Computed values

formula, theory, remark, electron Schottky barrier [eV], hole Schottky barrier [eV]
Fm-3m Rh2P(100)/F-43m GaSb(100) contact, r²SCAN+rVV10 with HSE06 band edges, this method failed a lab check: a barrier's change between two metals on one substrate, 0.44, 0.17